DFT results

| Crystal | Space group | Case | Theory | Remark | Result | experimental value |
|---|---|---|---|---|---|---|
| Hg2Cd3S5 | R3m | -2% [0001] uniaxial strain | Stillinger-Weber (force field) | without LO-TO splitting | highest Γ-point phonon frequency 381 cm^-1 | - |
| Be4Se3S | Amm2 | - | hybrid DFT (HSE06) | - | mass density 3.700 g/cm^3; mean distance to the closest neighbouring atom 2.164 angstrom; length of lattice vector a 3.603 angstrom; lattice parameter b 8.779 angstrom; c lattice constant 8.657 angstrom; average distance between S and its 4 nearest neighbours 2.136 angstrom | - |
| C11b AlCr2 | - | (110) plane strained biaxially by -0.8% | MACE-MPA-0 (machine-learned potential) | without LO-TO splitting | highest Γ-point phonon frequency 354 cm^-1 | - |
| GaSi2HS | P3m1 | - | rev-vdW-DF2 | without LO-TO splitting | highest Γ-point phonon frequency 2098 cm^-1 | - |
| Sn2CuPdHf | I-4m2 | - | hybrid DFT (HSE06) | without LO-TO splitting | highest Γ-point phonon frequency 235 cm^-1 | - |
| Ru3Zr2Si | R-3m | - | DFT-LDA | doubtful: it includes the strain energy of another functional's geometry | formation energy per atom -0.60 eV/atom | - |
| AlGaSTe2 | Cc | - | DD-RSH-CAM | - | computed energy gap 2.95 eV | - |
| GaAu2Y2 | Cmmm | - | MACE-MPA-0 (machine-learned potential) | - | arithmetic mean of the Voigt and Reuss shear moduli 24.93 GPa; isotropic Young's modulus in the Voigt–Reuss–Hill (VRH) scheme 67.02 GPa; VRH Poisson's ratio 0.344; polycrystalline longitudinal elastic wave velocity vl 3.348 km/s; aggregate shear-wave velocity VS 1.632 km/s; Debye temperature derived from elastic moduli 192.6 K | - |
| AlScZnSSe3 | P1 | - | DFT (PBEsol) | - | εs 9.6 | - |
| tricalcium dinitride (Ca3N2) | P-3m1 | (10-10) plane strained biaxially by +1.2% | TPSSh | - | average volume per atom 17.6 A^3/atom | - |
| Sn2HfSe6 | C2/m | - | rVV10 | - | wavenumber of the lowest-lying optical phonon at the Brillouin zone centre (negative if imaginary) 23.47 cm^-1 | - |
| Zr3Ta | Pmm2 | - | DFT-LDA | - | density of states within about 0.2 eV of the Fermi energy 1.141 states/eV per atom; average Fermi velocity 3.449 10⁵ m/s | - |
| Pt3GeSe4Te4 | Cm | - | rVV10 | - | average distance between Pt and its 6 nearest neighbours 2.669 angstrom; average distance between Ge and its 6 nearest neighbours 2.768 angstrom | - |
| SrCO3 | R3m | - | SCAN | - | formation energy per atom -2.49 eV/atom | SrCO3 (Pnma): formation enthalpy -290 kcal/mol (298 K) |
| Mn2CaAs2 | P-3m1 | - | SCAN | not the ground state | density of states within about 0.2 eV of the Fermi energy 0.322 states/eV per atom; spin polarization near the Fermi level -51.55 %; largest local spin magnetic moment μ_spin 4.369 μ_B | - |
| Si3Ge5 | R3m | - | rSCAN | doubtful: it includes the strain energy of another functional's geometry | formation energy per atom 0.02 eV/atom | - |